DFT results

| compound | case | theory | remark | result |
|---|---|---|---|---|
| clean W(110) | reaction MoCl5 → MoCl4* + Cl* at a full inhibitor layer of C6H6 (bound by C6H6 → C6H5* + ½ H2; 2.7 per nm²), 1.48 nm² slab cell, gas phase at 10 Pa | transition-state theory on rev-vdW-DF2//r2SCAN+rVV10 | not checked against measurements; each molecule is taken to wait as the bound ion; from a constrained structure, not a true saddle; the adsorbed precursor is ionized, so this holds only at about one per cell; the inhibitors move aside, over an unknown barrier; the product can fall back, so it assumes a further step that takes 1 s; the rate leaves out the wait in a deeper state, so may be far too fast; the top may be a constrained point on the way into the layer; with estimated vibrations | log10 of the net turnover frequency in s⁻¹ at 250 °C, neglecting competing reactions -0.7; log10 of the net turnover frequency in s⁻¹ at 400 °C, neglecting competing reactions -0.9; log10 of the net turnover frequency in s⁻¹ at 550 °C, neglecting competing reactions -3.1 |
| methylated amorphous SiO2 (a model of SiOCH), with 2.8 Si-CH3 and 1.4 OH per nm² | reaction O-H* + MoF6 → O-MoF5* + HF, 1.45 nm² cell, gas at 10 Pa | transition-state theory on rev-vdW-DF2//r2SCAN+rVV10 | this method missed its lab check on sticking probabilities; one patch of a glass that a learned potential made; the slab may have a lower form | log10 of the net turnover frequency in s⁻¹ at 150 °C, neglecting competing reactions -6.5; log10 of the net turnover frequency in s⁻¹ at 250 °C, neglecting competing reactions -5.4; log10 of the net turnover frequency in s⁻¹ at 350 °C, neglecting competing reactions -4.6; log10 of the net turnover frequency in s⁻¹ at 450 °C, neglecting competing reactions -4.0 |
| clean Mo(110) | reaction Mo(PhEt)2 → C16H19Mo* + H* (by C-H scission; Mo(PhEt)2 = bis(ethylbenzene)molybdenum) at a full inhibitor layer of butanal (bound by butanal → C4H7O* + ½ H2; 5.9 per nm²), less one molecule per cell,, 1.54 nm² slab cell, gas phase at 10 Pa | transition-state theory on optB88-vdW//r2SCAN+rVV10 | not checked against measurements; assumes that the H is carried off; with estimated vibrations | log10 of the net turnover frequency in s⁻¹ at 150 °C, neglecting competing reactions -12.2; log10 of the net turnover frequency in s⁻¹ at 250 °C, neglecting competing reactions -10.3; log10 of the net turnover frequency in s⁻¹ at 350 °C, neglecting competing reactions -9.0 |
| amorphous Si3N4 with 4.3 NH2 and 4.3 NH per nm² | reaction Mo(CO)6 → Mo(CO)5* + CO at a full inhibitor layer of acetic acid (bound by AcOH + NH2* → C2H3O2* + NH3; 4.3 per nm²), less one molecule per cell,, 1.16 nm² cell, gas at 10 Pa | transition-state theory on ωB97M-V//r2SCAN+rVV10 | not checked against measurements; its edge-sharing tetrahedra may be unusually reactive; one patch of a glass that a learned potential made; the slab has a lower form; with estimated vibrations | log10 of the net turnover frequency in s⁻¹ at 150 °C, neglecting competing reactions -6.7; log10 of the net turnover frequency in s⁻¹ at 250 °C, neglecting competing reactions -5.6; log10 of the net turnover frequency in s⁻¹ at 350 °C, neglecting competing reactions -4.7 |
| clean TiN(100) | reaction Mo(NMe2)4 → C8H23MoN4* + H* (by C-H scission, on the surface's metal atoms; Mo(NMe2)4 = tetrakis(dimethylamido)molybdenum), 1.16 nm² slab cell, gas phase at 10 Pa | transition-state theory on optB88-vdW//r2SCAN+rVV10 | r2SCAN+rVV10 missed its lab check on sticking probabilities; assumes that the H is carried off; crowded by its periodic images; other bonds change too; the path was followed in a higher electronic state | log10 of the net turnover frequency in s⁻¹ at 150 °C, neglecting competing reactions 4.2; log10 of the net turnover frequency in s⁻¹ at 250 °C, neglecting competing reactions 4.1; log10 of the net turnover frequency in s⁻¹ at 350 °C, neglecting competing reactions 4.1; log10 of the net turnover frequency in s⁻¹ at 450 °C, neglecting competing reactions 4.1 |
| clean Ru(0001) | reaction [C4H7O2]* + HfCp(NMe2)3 → NMe2* + [C4H7O2]Hf(C5H5)(NMe2)2* (HfCp(NMe2)3 = (cyclopentadienyl)tris(dimethylamido)hafnium) at a full inhibitor layer of butanoic acid (bound by nPrCOOH → C4H7O2* + ½ H2; 6.3 per nm²), less one molecule per cell,, 1.57 nm² slab cell, gas phase at 10 Pa | transition-state theory on optB88-vdW//r2SCAN+rVV10 | not checked against measurements; a structure isn't fully relaxed; a surface atom is drawn up, over an unknown barrier; from a constrained structure, not a true saddle; its electronic state is in doubt; the final products' energy is unknown; with estimated vibrations | log10 of the net turnover frequency in s⁻¹ at 150 °C, neglecting competing reactions -75.2; log10 of the net turnover frequency in s⁻¹ at 250 °C, neglecting competing reactions -62.2; log10 of the net turnover frequency in s⁻¹ at 350 °C, neglecting competing reactions -53.3 |
| amorphous Al2O3 with 7.2 OH/nm² | reaction [CH3S]* + MoO2Cl2 → Cl* + [CH3S]MoO2Cl at a full inhibitor layer of methanethiol (bound by MeSH + OH* → CH3S* + H2O; 4.5 per nm²), less one molecule per cell,, 1.11 nm² slab cell, gas phase at 10 Pa | transition-state theory on optB88-vdW//r2SCAN+rVV10 | not checked against measurements; one patch of a glass that a learned potential made; the slab has a lower form; with estimated vibrations | log10 of the net turnover frequency in s⁻¹ at 250 °C, neglecting competing reactions 1.6; log10 of the net turnover frequency in s⁻¹ at 400 °C, neglecting competing reactions 0.9; log10 of the net turnover frequency in s⁻¹ at 550 °C, neglecting competing reactions 0.5 |
| amorphous HfO2 with 6.7 OH/nm² | reaction OH* + Hhfac → hfac* + H2O (Hhfac = hexafluoroacetylacetone (enol)), 1.19 nm² slab cell, gas phase at 10 Pa | transition-state theory on r2SCAN+rVV10 | this method missed its lab check on sticking probabilities; one patch of a glass that a learned potential made; other bonds change too; with estimated vibrations | log10 of the net turnover frequency in s⁻¹ at 150 °C, neglecting competing reactions 4.2; log10 of the net turnover frequency in s⁻¹ at 250 °C, neglecting competing reactions 4.2; log10 of the net turnover frequency in s⁻¹ at 350 °C, neglecting competing reactions 3.0; log10 of the net turnover frequency in s⁻¹ at 450 °C, neglecting competing reactions 2.5 |
| amorphous TiO2 with 4.1 OH per nm² | reaction O-H* + RuCp2 → O-Ru(C5H5)* + CpH (RuCp2 = bis(cyclopentadienyl)ruthenium), 1.46 nm² cell, gas at 10 Pa | transition-state theory on optB88-vdW//r2SCAN+rVV10 | r2SCAN+rVV10 missed its lab check on sticking probabilities; one patch of a glass that a learned potential made | log10 of the net turnover frequency in s⁻¹ at 150 °C, neglecting competing reactions -5.7; log10 of the net turnover frequency in s⁻¹ at 250 °C, neglecting competing reactions -4.2; log10 of the net turnover frequency in s⁻¹ at 350 °C, neglecting competing reactions -3.6; log10 of the net turnover frequency in s⁻¹ at 450 °C, neglecting competing reactions -3.2 |
| bare Cu(111) | reaction HfCp(NMe2)3 → C11H22HfN3* + H* (by C-H scission; HfCp(NMe2)3 = (cyclopentadienyl)tris(dimethylamido)hafnium) at a full inhibitor layer of aniline (bound by aniline → C6H6N* + ½ H2; 5.4 per nm²), less one molecule per cell,, 1.48 nm² cell, gas at 10 Pa | transition-state theory on r2SCAN+rVV10 | not checked against measurements; a product has no bond to the surface, and might desorb; an unconfirmed saddle; with estimated vibrations | log10 of the net turnover frequency in s⁻¹ at 150 °C, neglecting competing reactions -21.6; log10 of the net turnover frequency in s⁻¹ at 250 °C, neglecting competing reactions -18.0; log10 of the net turnover frequency in s⁻¹ at 350 °C, neglecting competing reactions -15.5 |